When VAu2 (space group P6/mmm, no. 191) (with the lattice vectors of NbAu2) is calculated with optB86b-vdW (remark: doubtful: a missing or small moment may come from starting with too little spin, or none), the density of states within about 0.2 eV of the Fermi level is 0.808 states/eV per atom, the mean Fermi velocity is 2.755 10⁵ m/s and the largest spin moment on one atom is 0.000 μB.

When KAg2PSe4 (space group I222) (on the lattice of KAu2PSe4) is calculated with PBEsol, the electron effective mass is 0.88 m_e.